Crystal, Space group, System, Theory, Result
orthorhombic VTiGe2Si2, No. 22, -, DFT (PBE), maximum first-shell Si–neighbour separation r_max 2.819 Å
moganite (SiO2), No. 15, uniaxial [001] strain of +2%, DFT (r2SCAN), maximum first-shell Si–neighbour separation r_max 1.623 Å; mean transverse strain ε_trans -0.176 %
orthorhombic GeSi2O6, No. 21, uniaxial [001] strain of -0.75%, DFT (PBEsol), maximum first-shell Si–neighbour separation r_max 1.620 Å; mean transverse strain ε_trans 0.325 %
monoclinic GeSi2N4, No. 6, ε_biax = +1% in the (100) plane, DFT (PBEsol), maximum first-shell Si–neighbour separation r_max 1.781 Å; ε⊥ (normal to the (100) plane) -0.804 %
open-framework Si (Si24), -, 2 GPa, DFT (PBE), maximum first-shell Si–neighbour separation r_max 2.377 Å; change in cell volume -2.441 %
monoclinic ordered PdSi0.25Ge0.75, No. 11, 9 GPa, DFT (r2SCAN), maximum first-shell Si–neighbour separation r_max 2.815 Å; change in cell volume -5.383 %
PdNiSi2, Pmc21, -0.8% uniaxial strain along [100], DFT (PBEsol), maximum first-shell Si–neighbour separation r_max 2.697 Å; mean transverse strain ε_trans 0.319 %
monoclinic ordered NiGe0.25Si0.75, No. 4, ε_biax = -1.5% in the (001) plane, DFT (PBEsol), maximum first-shell Si–neighbour separation r_max 2.729 Å; ε⊥ (normal to the (001) plane) 2.099 %
orthorhombic Ni2CoRuSi8, No. 65, -, DFT (PBE), maximum first-shell Si–neighbour separation r_max 2.923 Å
monoclinic NiTiGeSi, No. 6, uniaxial [100] strain of +3%, DFT (PBEsol), maximum first-shell Si–neighbour separation r_max 2.863 Å; mean transverse strain ε_trans -1.070 %
orthorhombic VTiMoNbSi4, No. 25, -, DFT (PBEsol), maximum first-shell Si–neighbour separation r_max 3.085 Å
orthorhombic ordered Ge0.5Si0.5O2, No. 65, uniaxial [100] strain of -0.8%, DFT (PBEsol), maximum first-shell Si–neighbour separation r_max 1.803 Å; mean transverse strain ε_trans 0.106 %